Relaxed structures from a DFT study of Sc on Ga's site at the threading edge (a-type) dislocation in GaN (P63mc)

They can include metastable forms and reference structures, such as a clean host or a free molecule. Learned potentials proposed many of the starting structures, and made any amorphous part.

The defect in the dipole's cell (Ga339N340Sc, charge -2), relaxed in r2SCAN:
680
Lattice="27.1054 0 -0.0001 1.511 27.6512 -0.0001 0 0 10.3674" pbc="T T T"
Ga 19.524 7.01 -0.001
Ga 17.975 9.803 0.004
Ga 21.075 9.771 0.005
Ga 14.911 9.938 0.003
Ga 24.166 9.851 0.005
Ga 27.195 10.047 0.003
Ga 11.896 10.124 0.003
Ga 19.519 12.541 0.007
Ga 22.579 12.566 0.007
Ga 16.495 12.688 0.005
Ga 25.587 12.768 0.004
Ga 13.5 12.889 0.004
Ga 1.443 13.057 0.003
Ga 10.526 13.118 0.004
Ga 4.451 13.263 0.003
Ga 7.514 13.281 0.004
Ga 21.037 15.256 0.005
Ga 18.05 15.417 0.005
Ga 24.017 15.47 0.004
Ga 15.074 15.655 0.004
Ga 26.979 15.768 0.004
Ga 12.077 15.856 0.006
Ga 2.894 15.972 0.005
Ga 9.045 16.009 0.006
Ga 5.967 16.052 0.005
Ga 19.645 18.087 0.002
Ga 22.414 18.117 0.004
Ga 16.723 18.404 0.007
Ga 25.328 18.479 0.006
Ga 13.694 18.597 0.006
Ga 1.27 18.682 0.005
Ga 10.619 18.741 0.005
Ga 4.376 18.793 0.004
Ga 7.504 18.812 0.004
Ga 23.221 21.136 0
Ga 15.559 21.277 0.001
Ga 12.33 21.442 -0.001
Ga 9.114 21.538 0
Ga 5.892 21.555 0
N 17.978 9.814 1.949
N 21.078 9.781 1.948
N 24.17 9.863 1.948
N 11.879 10.141 1.948
N 27.21 10.06 1.946
N 3.036 10.379 1.927
N 8.943 10.415 1.928
N 5.989 10.649 1.905
N 19.526 12.559 1.942
N 22.572 12.583 1.941
N 16.502 12.699 1.946
N 25.579 12.78 1.943
N 13.506 12.906 1.948
N 1.435 13.068 1.941
N 10.531 13.13 1.942
N 4.437 13.291 1.934
N 7.526 13.31 1.935
N 21.036 15.291 1.926
N 18.044 15.42 1.938
N 24.018 15.478 1.936
N 15.075 15.667 1.947
N 26.973 15.782 1.944
N 12.083 15.87 1.947
N 2.885 15.987 1.943
N 9.055 16.025 1.945
N 5.968 16.064 1.944
N 19.572 18.094 1.917
N 22.479 18.14 1.917
N 16.672 18.404 1.943
N 25.365 18.495 1.941
N 13.674 18.607 1.948
N 1.285 18.69 1.945
N 10.616 18.749 1.948
N 4.382 18.796 1.948
N 7.507 18.815 1.949
N 18.516 21.062 1.912
N 23.473 21.175 1.931
N 26.587 21.337 1.947
N 19.527 1.527 1.96
N 16.199 1.579 1.962
N 22.874 1.589 1.96
N 12.819 1.748 1.96
N 26.261 1.735 1.959
N 2.565 1.914 1.962
N 9.425 1.925 1.963
N 5.998 2.088 1.969
N 17.886 4.277 1.958
N 21.168 4.266 1.958
N 24.479 4.345 1.958
N 14.593 4.368 1.959
N 0.734 4.503 1.96
N 11.248 4.536 1.961
N 4.168 4.712 1.969
N 7.824 4.728 1.97
N 19.526 7.01 1.954
N 22.735 7.034 1.954
N 16.326 7.073 1.955
N 13.125 7.21 1.956
N 25.958 7.152 1.955
N 2.094 7.368 1.953
N 9.896 7.413 1.954
N 5.212 7.798 1.953
N 6.78 7.807 1.954
N 14.907 9.951 1.95
N 15.464 21.285 1.951
N 12.301 21.439 1.952
N 2.682 21.478 1.951
N 5.898 21.546 1.953
N 9.107 21.531 1.953
N 21.221 23.692 1.951
N 17.414 23.896 1.951
N 24.615 23.911 1.96
N 14.105 24.058 1.958
N 27.976 24.082 1.956
N 4.205 24.221 1.957
N 10.798 24.207 1.958
N 7.506 24.265 1.958
N 19.362 26.43 1.97
N 22.756 26.491 1.963
N 15.929 26.645 1.962
N 26.163 26.647 1.959
N 2.453 26.817 1.959
N 12.55 26.813 1.96
N 5.835 26.967 1.962
N 9.18 26.966 1.962
Ga 19.889 19.917 2.503
Ga 22.129 19.976 2.498
Sc 19.223 22.921 2.493
Ga 17.857 0.656 2.586
Ga 21.212 0.689 2.589
Ga 14.47 0.829 2.59
Ga 24.599 0.832 2.588
Ga 0.896 1.004 2.589
Ga 11.085 1.003 2.59
Ga 4.312 1.173 2.587
Ga 7.682 1.173 2.587
Ga 16.223 3.429 2.589
Ga 19.524 3.375 2.589
Ga 22.84 3.429 2.589
Ga 12.884 3.586 2.589
Ga 26.192 3.57 2.589
Ga 2.487 3.753 2.593
Ga 9.502 3.766 2.593
Ga 5.998 3.966 2.594
Ga 17.911 6.117 2.592
Ga 21.137 6.104 2.592
Ga 14.689 6.209 2.591
Ga 24.378 6.179 2.591
Ga 0.532 6.334 2.591
Ga 11.452 6.372 2.59
Ga 3.819 6.529 2.592
Ga 8.178 6.548 2.593
Ga 19.521 8.845 2.597
Ga 16.403 8.91 2.597
Ga 22.651 8.868 2.597
Ga 13.325 9.05 2.597
Ga 25.758 8.983 2.598
Ga 1.7 9.187 2.599
Ga 10.292 9.239 2.598
Ga 4.61 9.55 2.593
Ga 7.379 9.565 2.592
Ga 17.979 11.644 2.599
Ga 21.058 11.606 2.598
Ga 24.131 11.691 2.598
Ga 14.944 11.791 2.598
Ga 27.15 11.899 2.596
Ga 11.944 11.988 2.596
Ga 3.006 12.196 2.596
Ga 8.971 12.234 2.596
Ga 5.987 12.402 2.596
Ga 19.511 14.374 2.597
Ga 22.574 14.399 2.596
Ga 16.496 14.53 2.596
Ga 25.579 14.611 2.595
Ga 13.517 14.752 2.596
Ga 1.436 14.898 2.596
Ga 10.525 14.961 2.596
Ga 4.445 15.095 2.598
Ga 7.504 15.114 2.598
Ga 21.039 17.088 2.583
Ga 18.051 17.238 2.592
Ga 24.008 17.299 2.59
Ga 15.113 17.511 2.596
Ga 26.936 17.619 2.595
Ga 12.105 17.709 2.595
Ga 2.86 17.811 2.596
Ga 9.047 17.85 2.596
Ga 5.95 17.886 2.596
Ga 16.937 20.224 2.592
Ga 25.085 20.314 2.586
Ga 13.838 20.443 2.588
Ga 1.121 20.517 2.587
Ga 4.308 20.626 2.59
Ga 7.5 20.647 2.591
Ga 10.682 20.582 2.59
Ga 22.974 22.963 2.581
Ga 15.723 23.116 2.583
Ga 26.346 23.16 2.583
Ga 2.573 23.312 2.586
Ga 12.416 23.275 2.587
Ga 5.867 23.384 2.588
Ga 9.139 23.37 2.588
Ga 21.099 25.565 2.584
Ga 17.575 25.717 2.589
Ga 24.503 25.743 2.585
Ga 14.198 25.894 2.587
Ga 27.9 25.916 2.587
Ga 4.174 26.064 2.587
Ga 7.507 26.112 2.587
Ga 10.834 26.052 2.587
N 19.524 3.395 4.55
N 22.835 3.448 4.55
N 26.181 3.59 4.55
N 17.916 6.125 4.546
N 21.131 6.115 4.545
N 14.714 6.214 4.544
N 24.352 6.187 4.544
N 0.449 6.329 4.54
N 11.537 6.363 4.541
N 3.562 6.494 4.521
N 8.44 6.512 4.522
N 19.518 8.842 4.541
N 16.405 8.903 4.541
N 22.645 8.865 4.54
N 13.343 9.038 4.539
N 25.742 8.974 4.538
N 1.661 9.171 4.534
N 10.334 9.221 4.535
N 4.539 9.54 4.505
N 7.453 9.554 4.505
N 17.969 11.629 4.537
N 21.057 11.595 4.537
N 24.139 11.676 4.536
N 14.938 11.777 4.539
N 27.156 11.885 4.536
N 11.941 11.972 4.54
N 3.002 12.193 4.527
N 8.977 12.23 4.528
N 5.988 12.369 4.516
N 19.499 14.346 4.528
N 22.587 14.371 4.527
N 16.491 14.52 4.535
N 25.587 14.599 4.533
N 13.512 14.737 4.541
N 1.443 14.887 4.535
N 10.519 14.95 4.537
N 4.451 15.078 4.532
N 7.498 15.097 4.533
N 21.037 17.012 4.499
N 18.079 17.237 4.521
N 23.988 17.29 4.519
N 15.139 17.503 4.541
N 26.921 17.607 4.537
N 12.113 17.697 4.542
N 2.856 17.8 4.539
N 9.045 17.839 4.541
N 5.947 17.878 4.54
N 21.807 19.87 4.543
N 24.94 20.299 4.542
N 13.893 20.437 4.548
N 28.182 20.513 4.546
N 4.295 20.626 4.545
N 7.5 20.646 4.546
N 10.696 20.579 4.547
N 2.564 23.323 4.549
N 5.865 23.393 4.549
N 9.142 23.378 4.549
N 17.852 0.691 4.553
N 21.207 0.703 4.555
N 14.474 0.847 4.553
N 24.594 0.856 4.551
N 0.892 1.031 4.553
N 11.088 1.025 4.554
N 4.315 1.204 4.557
N 7.679 1.202 4.558
N 16.223 3.45 4.55
N 12.894 3.601 4.55
N 2.47 3.768 4.556
N 9.519 3.779 4.557
N 5.999 4.029 4.569
N 20.235 19.85 4.551
N 17.119 20.234 4.551
N 19.209 22.93 4.597
N 22.888 22.958 4.561
N 15.772 23.118 4.557
N 26.316 23.165 4.552
N 12.431 23.283 4.552
N 21.05 25.577 4.563
N 17.603 25.732 4.558
N 24.485 25.757 4.553
N 14.206 25.912 4.552
N 27.893 25.938 4.551
N 4.175 26.087 4.552
N 7.507 26.129 4.552
N 10.834 26.071 4.553
Ga 4.885 7.713 5.088
Ga 7.112 7.725 5.088
Ga 19.527 1.548 5.178
Ga 16.194 1.604 5.179
Ga 22.87 1.605 5.18
Ga 12.822 1.764 5.18
Ga 26.256 1.756 5.179
Ga 2.56 1.936 5.179
Ga 9.429 1.943 5.179
Ga 5.998 2.121 5.176
Ga 17.886 4.286 5.18
Ga 21.166 4.277 5.18
Ga 14.597 4.378 5.178
Ga 24.471 4.355 5.178
Ga 0.714 4.509 5.176
Ga 11.267 4.539 5.175
Ga 4.124 4.731 5.181
Ga 7.87 4.746 5.181
Ga 19.524 7.009 5.183
Ga 22.722 7.034 5.182
Ga 16.337 7.069 5.182
Ga 25.913 7.147 5.18
Ga 13.169 7.203 5.179
Ga 1.948 7.353 5.181
Ga 10.045 7.395 5.18
Ga 17.975 9.803 5.188
Ga 21.075 9.771 5.188
Ga 14.911 9.938 5.187
Ga 24.166 9.851 5.188
Ga 27.195 10.047 5.187
Ga 11.896 10.124 5.187
Ga 3.012 10.374 5.183
Ga 8.97 10.41 5.182
Ga 5.99 10.571 5.171
Ga 19.519 12.541 5.191
Ga 22.579 12.566 5.191
Ga 16.495 12.688 5.189
Ga 25.587 12.768 5.188
Ga 13.5 12.889 5.188
Ga 1.443 13.057 5.186
Ga 10.526 13.118 5.187
Ga 4.451 13.263 5.187
Ga 7.514 13.282 5.187
Ga 21.037 15.257 5.19
Ga 18.05 15.418 5.189
Ga 24.016 15.471 5.188
Ga 15.075 15.656 5.189
Ga 26.978 15.768 5.188
Ga 12.077 15.856 5.189
Ga 2.894 15.972 5.189
Ga 9.045 16.01 5.19
Ga 5.967 16.052 5.189
Ga 19.643 18.089 5.188
Ga 22.413 18.117 5.185
Ga 16.725 18.407 5.192
Ga 25.327 18.48 5.19
Ga 13.695 18.598 5.189
Ga 1.27 18.682 5.189
Ga 10.62 18.742 5.189
Ga 4.376 18.793 5.188
Ga 7.504 18.812 5.188
Ga 18.839 21.113 5.199
Ga 23.217 21.139 5.179
Ga 15.564 21.28 5.181
Ga 26.505 21.333 5.18
Ga 12.332 21.442 5.184
Ga 2.657 21.487 5.182
Ga 9.114 21.539 5.184
Ga 5.892 21.555 5.184
Ga 21.048 23.697 5.198
Ga 17.525 23.887 5.194
Ga 24.564 23.917 5.184
Ga 14.138 24.072 5.182
Ga 27.959 24.101 5.181
Ga 4.202 24.243 5.18
Ga 10.805 24.224 5.181
Ga 7.507 24.284 5.181
Ga 19.353 26.484 5.175
Ga 22.736 26.497 5.18
Ga 15.94 26.656 5.182
Ga 26.152 26.669 5.181
Ga 2.45 26.844 5.18
Ga 12.554 26.835 5.18
Ga 5.838 26.994 5.179
Ga 9.177 26.991 5.179
N 19.527 1.529 7.144
N 16.197 1.583 7.145
N 22.867 1.58 7.144
N 12.821 1.744 7.144
N 26.258 1.732 7.143
N 2.564 1.913 7.146
N 9.426 1.923 7.147
N 17.886 4.277 7.142
N 21.168 4.266 7.141
N 24.477 4.341 7.142
N 14.592 4.369 7.143
N 0.732 4.502 7.144
N 11.249 4.535 7.145
N 19.526 7.01 7.138
N 22.735 7.034 7.138
N 16.326 7.073 7.139
N 13.125 7.211 7.14
N 25.957 7.151 7.139
N 2.093 7.367 7.136
N 9.896 7.413 7.137
N 5.212 7.798 7.137
N 6.781 7.807 7.138
N 17.978 9.815 7.133
N 21.078 9.78 7.132
N 24.17 9.862 7.132
N 14.907 9.952 7.134
N 11.879 10.142 7.132
N 27.211 10.059 7.129
N 3.036 10.378 7.111
N 8.943 10.416 7.111
N 5.989 10.649 7.088
N 19.525 12.559 7.126
N 22.572 12.583 7.125
N 16.502 12.7 7.13
N 25.58 12.778 7.127
N 13.508 12.909 7.132
N 1.435 13.068 7.125
N 10.532 13.131 7.126
N 4.438 13.292 7.118
N 7.526 13.311 7.118
N 21.035 15.291 7.11
N 18.044 15.423 7.122
N 24.02 15.474 7.12
N 15.079 15.675 7.132
N 26.973 15.781 7.128
N 12.084 15.872 7.131
N 2.885 15.987 7.127
N 9.056 16.025 7.128
N 5.968 16.064 7.128
N 19.568 18.1 7.1
N 22.484 18.127 7.097
N 16.685 18.426 7.128
N 25.364 18.494 7.125
N 13.679 18.611 7.131
N 1.285 18.691 7.129
N 10.619 18.75 7.132
N 4.382 18.796 7.131
N 7.508 18.815 7.132
N 18.579 21.145 7.133
N 23.469 21.167 7.11
N 15.48 21.289 7.131
N 26.585 21.337 7.13
N 12.308 21.439 7.136
N 2.681 21.478 7.135
N 5.898 21.546 7.137
N 9.11 21.531 7.137
N 24.578 23.901 7.146
N 14.128 24.056 7.142
N 27.968 24.08 7.14
N 4.203 24.22 7.141
N 10.804 24.206 7.142
N 7.507 24.265 7.142
N 19.355 26.454 7.147
N 22.73 26.463 7.149
N 15.939 26.632 7.146
N 26.154 26.64 7.144
N 2.45 26.815 7.143
N 12.554 26.811 7.144
N 5.834 26.966 7.145
N 9.181 26.965 7.146
N 5.998 2.088 7.153
N 4.168 4.711 7.152
N 7.825 4.727 7.153
N 21.044 23.634 7.177
N 17.507 23.876 7.164
Ga 19.911 19.928 7.684
Ga 22.138 19.957 7.679
Ga 17.856 0.666 7.771
Ga 21.203 0.674 7.769
Ga 14.474 0.823 7.772
Ga 24.595 0.827 7.771
Ga 0.895 1.002 7.773
Ga 11.086 1.001 7.773
Ga 4.312 1.172 7.77
Ga 7.682 1.172 7.77
Ga 16.221 3.431 7.773
Ga 19.525 3.375 7.773
Ga 22.837 3.424 7.772
Ga 12.885 3.583 7.773
Ga 26.191 3.567 7.773
Ga 2.486 3.752 7.776
Ga 9.502 3.766 7.776
Ga 5.998 3.966 7.777
Ga 17.911 6.117 7.776
Ga 21.138 6.104 7.776
Ga 14.689 6.21 7.775
Ga 24.377 6.177 7.775
Ga 0.531 6.333 7.774
Ga 11.452 6.372 7.774
Ga 3.819 6.528 7.776
Ga 8.178 6.547 7.776
Ga 19.521 8.845 7.78
Ga 16.403 8.91 7.781
Ga 22.651 8.867 7.781
Ga 25.758 8.982 7.781
Ga 13.325 9.05 7.781
Ga 1.7 9.187 7.782
Ga 10.292 9.24 7.782
Ga 4.611 9.55 7.776
Ga 7.379 9.565 7.776
Ga 17.979 11.644 7.782
Ga 21.057 11.606 7.782
Ga 24.131 11.691 7.782
Ga 14.944 11.792 7.781
Ga 27.151 11.898 7.78
Ga 11.945 11.99 7.78
Ga 3.007 12.196 7.78
Ga 8.972 12.234 7.779
Ga 5.987 12.402 7.78
Ga 19.511 14.375 7.78
Ga 22.574 14.399 7.78
Ga 16.496 14.532 7.78
Ga 25.58 14.609 7.778
Ga 13.52 14.757 7.779
Ga 1.437 14.897 7.779
Ga 10.526 14.962 7.78
Ga 4.445 15.095 7.782
Ga 7.505 15.115 7.782
Ga 21.036 17.089 7.765
Ga 18.053 17.242 7.776
Ga 24.011 17.293 7.775
Ga 15.123 17.522 7.779
Ga 26.937 17.618 7.778
Ga 12.11 17.711 7.779
Ga 2.861 17.811 7.78
Ga 5.951 17.887 7.78
Ga 9.049 17.851 7.78
Ga 16.969 20.253 7.769
Ga 25.085 20.313 7.77
Ga 13.85 20.446 7.771
Ga 1.12 20.517 7.771
Ga 4.308 20.627 7.774
Ga 7.502 20.647 7.775
Ga 10.686 20.583 7.774
Ga 19.16 22.913 7.799
Ga 22.929 22.934 7.764
Ga 15.751 23.113 7.765
Ga 26.332 23.158 7.764
Ga 2.569 23.311 7.769
Ga 12.427 23.275 7.769
Ga 5.867 23.383 7.771
Ga 9.142 23.37 7.771
Ga 21.044 25.547 7.765
Ga 17.6 25.717 7.771
Ga 24.487 25.734 7.769
Ga 14.204 25.892 7.772
Ga 27.895 25.914 7.77
Ga 4.173 26.063 7.77
Ga 7.508 26.112 7.77
Ga 10.836 26.051 7.771
N 17.853 0.689 9.74
N 21.209 0.707 9.735
N 14.474 0.849 9.735
N 24.595 0.857 9.734
N 0.892 1.031 9.736
N 11.088 1.025 9.737
N 4.315 1.204 9.741
N 7.679 1.202 9.741
N 16.223 3.449 9.734
N 19.524 3.395 9.734
N 22.835 3.449 9.733
N 12.894 3.601 9.734
N 26.181 3.59 9.733
N 2.47 3.769 9.74
N 9.519 3.779 9.741
N 17.916 6.125 9.729
N 21.131 6.115 9.729
N 14.714 6.214 9.728
N 24.352 6.188 9.727
N 0.449 6.329 9.724
N 11.537 6.363 9.724
N 3.562 6.494 9.705
N 8.44 6.512 9.705
N 19.518 8.842 9.725
N 16.405 8.903 9.724
N 22.645 8.865 9.724
N 13.343 9.038 9.723
N 25.742 8.974 9.721
N 1.661 9.171 9.717
N 10.334 9.221 9.719
N 4.539 9.54 9.688
N 7.453 9.554 9.688
N 17.969 11.629 9.721
N 21.057 11.595 9.721
N 24.14 11.676 9.72
N 14.938 11.777 9.723
N 27.156 11.885 9.72
N 11.941 11.972 9.723
N 3.002 12.192 9.711
N 8.977 12.23 9.712
N 5.988 12.369 9.7
N 19.499 14.346 9.712
N 22.588 14.37 9.711
N 16.491 14.52 9.719
N 25.588 14.598 9.717
N 13.512 14.736 9.724
N 1.443 14.887 9.718
N 10.519 14.95 9.721
N 4.451 15.078 9.716
N 7.498 15.097 9.716
N 21.04 17.011 9.683
N 18.08 17.237 9.706
N 23.989 17.29 9.704
N 15.138 17.503 9.723
N 26.921 17.607 9.721
N 12.112 17.697 9.725
N 2.856 17.8 9.722
N 9.044 17.839 9.724
N 5.947 17.878 9.723
N 20.24 19.846 9.73
N 21.812 19.87 9.732
N 17.107 20.231 9.721
N 24.942 20.299 9.727
N 13.891 20.436 9.731
N 28.183 20.513 9.729
N 4.295 20.626 9.729
N 7.5 20.646 9.729
N 10.695 20.579 9.73
N 22.904 22.952 9.729
N 15.76 23.113 9.732
N 26.319 23.165 9.732
N 2.565 23.323 9.732
N 12.429 23.282 9.733
N 5.865 23.393 9.732
N 9.141 23.378 9.733
N 21.054 25.588 9.738
N 17.602 25.739 9.737
N 24.486 25.758 9.736
N 14.206 25.912 9.737
N 27.894 25.938 9.734
N 4.175 26.087 9.735
N 7.507 26.129 9.735
N 10.833 26.071 9.736
N 5.999 4.029 9.753
N 19.208 22.931 9.802
Ga 4.886 7.713 10.272
Ga 7.112 7.725 10.272
Ga 19.527 1.548 10.362
Ga 16.194 1.604 10.363
Ga 22.871 1.608 10.362
Ga 12.821 1.765 10.363
Ga 26.256 1.757 10.363
Ga 2.561 1.936 10.363
Ga 9.429 1.943 10.363
Ga 5.998 2.121 10.36
Ga 17.886 4.286 10.363
Ga 21.166 4.277 10.363
Ga 14.597 4.378 10.362
Ga 24.471 4.356 10.362
Ga 0.715 4.51 10.359
Ga 11.267 4.539 10.359
Ga 4.124 4.731 10.365
Ga 7.87 4.746 10.365
Ga 22.722 7.034 10.366
Ga 16.337 7.069 10.366
Ga 25.913 7.148 10.364
Ga 13.169 7.203 10.363
Ga 1.948 7.353 10.364
Ga 10.045 7.395 10.364
Ga 3.013 10.374 10.366
Ga 8.97 10.41 10.366
Ga 5.99 10.571 10.355
Ga 18.818 21.081 10.357
Ga 26.507 21.333 10.365
Ga 2.657 21.487 10.366
Ga 21.12 23.72 10.36
Ga 17.484 23.9 10.364
Ga 24.577 23.919 10.365
Ga 14.13 24.072 10.365
Ga 27.962 24.102 10.363
Ga 4.202 24.243 10.364
Ga 10.803 24.224 10.364
Ga 7.506 24.284 10.364
Ga 19.354 26.479 10.364
Ga 22.742 26.506 10.36
Ga 15.938 26.661 10.365
Ga 26.155 26.671 10.363
Ga 2.451 26.844 10.363
Ga 12.553 26.836 10.364
Ga 5.838 26.994 10.362
Ga 9.177 26.991 10.362
